A C atom (bonded to H and 2 C, and to Si of the surface; C-C 1.55 to 1.57 Å, C-surface Si 1.84 Å) of intact adsorbed aniline on bare (0001) β-Si$_3$N$_4$ (adsorbed at an areal density of 0.67/nm²) was studied in r2SCAN+rVV10 (remark: the surface is metastable, as it has a lower form), where its bond length C-H equals 1.09 Å and its height above the adsorbate-free surface's top heavy atom equals 1.2 Å. Within rev-vdW-DF2, the (102) surface of Rh$_2$Si (Pnma) (outer planes as cut: Rh/Rh/Rh/Rh at depths of 0.0/0.1/0.3/0.7 Å, axes: 5.5 × 3.9 × 7.4 Å) (remark: not checked against measurements) is found to have a surface energy (at mid-range chemical potentials) of 2.58 J/m², a surface energy (Si-poor limit) of 2.51 J/m² and a surface energy (Si-rich limit) of 2.66 J/m². Within optB88-vdW//r2SCAN+rVV10, the reaction Hf(NO3)4 → Hf(NO3)3* + NO3* on a-Al$_2$O$_3$ with an OH site density of 7.2 sites/nm² (slab cell with a surface area of 1.11 nm²) (remark: r2SCAN+rVV10 missed its lab check on barriers; a lower path may exist; includes a surface proton's move; one patch of a glass that a learned potential made; other bonds change too; the slab has a lower form) is found to have an activation barrier (from the adsorbed state) of 1.78 eV. 2-atom tantalum nucleus on α-cristobalite SiO$_2$(101) bearing 4.9 single (non-geminal) silanols per nm² (putative global minimum, unreacted with the surface) was studied in HSE06+D3(BJ)//r2SCAN+rVV10 (remark: the same calculation in r2SCAN+rVV10 missed its lab check; may include a change of the surface itself; rests on an intact structure that is metastable against reacting with the surface), where its binding energy per atom against isolated adatoms (positive if bound) equals 1.79 eV, its energy to detach one atom as an isolated adatom equals 3.59 eV and its binding energy per atom against free atoms (positive if bound) equals 2.94 eV. Randomly distributed Al vacancies in CuAl (C2/m) (concentration 12% on the aluminum sublattice, 6.0 per 100 sites overall, frozen ions, orientationally averaged) was studied in LDA + Kubo-Greenwood on PBEsol geometries (remark: not checked against measurements), where its residual resistivity equals 39.6 μΩ cm and its residual resistivity per defect concentration equals 6.6 μΩ cm per % of sites. LiIrAl$_2$ (Fm$\bar{3}$m) (after r2SCAN structural relaxation) was studied in r2SCAN + Boltzmann transport with a constant mean free path (remark: not checked against measurements), where its transverse orbital magnetoresistance Δρ/ρ (averaged over three axes, with field times mean free path at 100 T nm) equals 0.41 %, its transverse orbital magnetoresistance Δρ/ρ (averaged over three axes, with field times mean free path at 1000 T nm) equals 16 %, its longitudinal orbital magnetoresistance Δρ/ρ (averaged over three axes, with field times mean free path at 100 T nm) equals 0.28 % and its longitudinal orbital magnetoresistance Δρ/ρ (averaged over three axes, with field times mean free path at 1000 T nm) equals 11 %. Within r2SCAN ΔSCF, an In atom (with a share of the trapped electrons; neighbours O at 2.09, 2.13, 2.16, 2.23 and 2.38 Å; nearest metal In at 2.88 Å; 2.01 Å from the defect) at an O vacancy (charge 0; the missing O was bonded to 3 In; nearest metals In at 1.9 Å, In at 2.0 Å, In at 2.1 Å, Zn at 2.9 Å and Ga at 3.4 Å) in amorphous InGaZnO4 (cooled at 3 K/ps) (remark: not checked against measurements; a learned potential made the glass) is found to have a core-level In 3d binding-energy shift (relative to its element's mean in the defect-free film) of -0.41 eV. interstitial O at the Σ11 (113)[1-10] symmetric tilt grain boundary in L12 Al3Sc (1.81 solute atoms/nm²) was studied in LAK + Landauer transport (remark: the same calculation in r2SCAN missed its lab check on pure metals' clean boundaries; may not be converged), where its specific resistance added to the clean boundary's equals 0 fΩ m², its specific resistance equals 1.78 fΩ m², its mean electron reflection probability equals 50.3 % and its Landauer conductance per area equals 0.2832 ×10¹⁵ S/m². Within r2SCAN-D4//ωB97X-D3(BJ), bond scission in a free TaCl$_5$(NH$_3$) molecule to form TaCl$_5$ and NH$_3$ (remark: not checked against measurements) is found to have a bond dissociation energy at 0 K of 1.16 eV. Within GGA-PBEsol, the exchange of a host Re atom with a neighboring Re vacancy in Re$_2$Al (I4/mmm) (jump vector (-1, 0, 0) in fractional coordinates, jump length 2.98 Å) (remark: not checked against measurements) is found to have an energy barrier of 5.24 eV. the aqueous conversion of [MoO(OH)2(H2O)3]⁺ (distorted octahedral, doublet) to [MoO(OH)2(H2O)2]⁺ (square pyramidal, doublet) (H₂O(l) used to balance the equation) was studied in LC-ωPBE-D3(BJ)/SMD//B3LYP-D4 with no outer waters (remark: not checked against measurements), where its standard Gibbs energy change at 25 °C equals 7.2 kJ/mol. An interstitial Zn atom in gallium(III) arsenide (GaAs) (q = +2, n$_{def}$ = 1 × 10²⁰ cm⁻³, no scattering by free carriers) was studied in r2SCAN + T-matrix and Boltzmann transport (remark: this method missed its lab check on dopants that give free carriers; the defect's scattering is probably a little low), where its mean phonon-defect scattering rate from the force-constant change alone (0.5 THz) equals 0.012 ns⁻¹, its mean phonon-defect scattering rate from the force-constant change alone (1 THz) equals 0.28 ns⁻¹, its mean phonon-defect scattering rate from the force-constant change alone (1.5 THz) equals 4.3 ns⁻¹, its mean phonon-defect scattering rate from the force-constant change alone (2 THz) equals 61 ns⁻¹, its mean phonon-defect scattering rate from the force-constant change alone (3 THz) equals 30 ns⁻¹ and its mean phonon-defect scattering rate from the force-constant change alone (4 THz) equals 86 ns⁻¹. An H atom (of a hydroxyl; nearest O at 0.969 and 2.67 Å; its O has In at 2.16 Å (which has 6 O), In at 2.31 Å (6 O)) at interstitial H (charge +1; as a hydroxyl; nearest metals In at 2.6 Å, In at 2.7 Å, Zn at 2.7 Å, Zn at 2.8 Å and Zn at 3.0 Å) in amorphous In-Ga-Zn oxide (In:Ga:Zn = 2:1:2) was studied in r2SCAN meta-GGA (remark: such values missed their lab check, which had only other elements; a learned potential made the glass), where its quadrupole coupling C_Q of ²H equals 0.299 MHz and its field-gradient asymmetry η equals 0.02. interstitial O in amorphous In-Ga oxide (In:Ga = 1:2) (at a site where it rests at charge 0 as a peroxide ion, with O bonded to Ga at 1.90 Å, Ga at 2.05 Å, and O bonded to Ga at 1.97 Å, Ga at 2.01 Å, Fermi level at the conduction band minimum, against ½O2) was studied in r2SCAN meta-GGA (remark: a learned potential made the glass; not checked against measurements, and a related check on crystals missed; one site in one model; includes a lasting rearrangement of the glass), where its formation energy (charge 0) equals 1.09 eV. Al2Lu (Fd-3m) (stoichiometric crystal) was studied in RPBE + transition-state theory with r2SCAN vibrations (remark: the same calculation in r2SCAN missed its lab check on diffusion in compounds; a lower path may exist), where its Arrhenius activation energy at 300 °C of the net-transport (not tracer) diffusivity of Al equals 2.16 eV, its log10 of the net-transport (not tracer) diffusivity of Al in cm²/s at 100 °C equals -30.2, its log10 of the net-transport (not tracer) diffusivity of Al in cm²/s at 300 °C equals -20.0 and its log10 of the net-transport (not tracer) diffusivity of Al in cm²/s at 400 °C equals -17.2. A Mo atom (in ClMoO2; bonded to 2 O and Cl, and to 2 O of the surface) of the adsorbed product of the step O-H* + MoO2Cl2 → O-MoO2Cl* + HCl on AlN(10$\bar{1}$0) surface with every topmost Al capped by one OH and every topmost N by one H (adsorbed at an areal density of 1.08/nm²) was studied in HSE06 ΔSCF on r2SCAN+rVV10 geometries (remark: its lab check passed, but had no case like this; the surface is metastable, as it has a lower form; its calibration, in a metal, may not carry over; the product may have lower forms; less sure, as electrons probably drifted into a level that the hole pulls down; functionals disagree widely; less sure for a transition metal in a compound), where its core-level Mo 3d5/2 binding energy (from the vacuum level of the adsorbate-free surface, calibrated to one measured line) equals 238.11 eV. The reaction Ge2H6(g) + Cl* → GeH3* + GeH3Cl(g) (exchange with a surface group; the two bonds swap partners) at a surface Si atom that is rebonded to a step on stepped Cl-covered Si(001)-(2×1) with SB steps of the rebonded type (lateral cell area of 4.73 nm²) was studied in transition-state theory on HSE06-D3(BJ)//r2SCAN+rVV10 (remark: not checked against measurements), where its log10 of the rate constant of crossing the barrier in s⁻¹ (from the adsorbed state, 800 °C) equals 1.9 and its log10 of the rate constant of crossing the barrier in s⁻¹ (from the adsorbed state, 1000 °C) equals 3.5. Within r2SCAN meta-GGA, the amorphous form of Ti$_{37}$Al$_{27}$C$_{36}$ (non-spin-polarized DFT, bonding tolerance of 0.45 Å on the covalent radii sum) (remark: a learned potential made the glass) is found to have a mean number of Al neighbours of Ti of 3.52, a mean number of C neighbours of Ti of 4.58 and a mean number of Ti neighbours of Ti of 7.28. Within ωB97M-V//ωB97X-D3(BJ), the gas-phase ion-pair formation e⁻ + PMe2(SMe) → PMe2⁺ + SMe⁻ + e⁻ (remark: not checked against measurements) is found to have a thermochemical threshold energy at 0 K of 8.84 eV. One Kr atom in amorphous Si$_{44}$N$_{62}$H$_{26}$ (a model of SiN:H at 20 at.% H concentration) (transition structure at the bottleneck site of one cell, centred 0.92 Å from the nearest atom of the original gas-free glass, encircled by 6 Si and 6 N ring atoms, nearest contact krypton to hydrogen at 2.26 Å) was studied in r2SCAN+rVV10 (remark: the glass is a bond-switching model), where its harmonic wavenumber of the guest with the glass held still (highest mode) equals 240 cm-1 and its harmonic wavenumber of the guest with the glass held still (2nd highest mode) equals 200 cm-1. Within rev-vdW-DF2//r2SCAN+rVV10, the reaction Mo(cht)(CO)3 → Mo(cht)(CO)2* + CO* (Mo(cht)(CO)3 = tricarbonyl(cycloheptatriene)molybdenum) at a full inhibitor layer of 3-hexyne (bound by hexyne → C6H9* + ½ H2; 3.3 per nm²), less one molecule per cell, on clean Mo(110) (slab cell with a surface area of 1.54 nm²) (remark: not checked against measurements; a spectator ligand has slipped on or left its metal; from a constrained structure, not a true saddle) is found to have a transition-state energy (relative to the separated reactants) of -1.92 eV and a shift of the transition-state energy by the inhibitor (inhibited less uninhibited surface, each at its best site) of 3.02 eV. The reaction Mo(cht)(CO)3 → C10H7MoO3* + H* (by C-H scission; Mo(cht)(CO)3 = tricarbonyl(cycloheptatriene)molybdenum) at a full inhibitor layer of aniline (bound by aniline → C6H6N* + ½ H2; 2.0 per nm²), less one molecule per cell, on clean W(110) (in-plane cell area 1.48 nm², pressure of the gas 10 Pa) was studied in transition-state theory on rev-vdW-DF2//r2SCAN+rVV10 (remark: not checked against measurements; with estimated vibrations), where its log10 of the net rate per site in s⁻¹, ignoring competing reactions (150 °C) equals 4.2, its log10 of the net rate per site in s⁻¹, ignoring competing reactions (250 °C) equals 4.1 and its log10 of the net rate per site in s⁻¹, ignoring competing reactions (350 °C) equals 4.1. Within HSE06 ΔSCF on r2SCAN geometries, a Ga atom (neighbours O at 1.77, 1.84 and 1.88 Å; H at 1.65 Å; nearest metal Zn at 2.66 Å; 1.65 Å from the defect) at an O vacancy holding two H (charge 0; as two H on metals; the missing O was bonded to 2 Ga and 2 Zn; nearest metals Ga at 1.9 Å, Zn at 2.3 Å, Zn at 2.7 Å, Zn at 3.0 Å and Ga at 3.0 Å) in amorphous Ga-Zn oxide (Ga:Zn = 1:1) (remark: not checked against measurements; a learned potential made the glass) is found to have a core-level Ga 2p binding-energy shift (relative to its element's mean in the defect-free film) of -0.49 eV. an isolated system of one neutral hydrogen atom and one neutral bromine atom (spin-polarized (unrestricted), lowest state found) was studied in scalar-relativistic r2SCAN, where its expectation value of S² (0.6 Å apart) equals 0.00, its expectation value of S² (0.7 Å apart) equals 0.00, its expectation value of S² (0.8 Å apart) equals 0.00, its expectation value of S² (0.9 Å apart) equals 0.00, its expectation value of S² (1 Å apart) equals 0.00 and its expectation value of S² (1.1 Å apart) equals 0.00.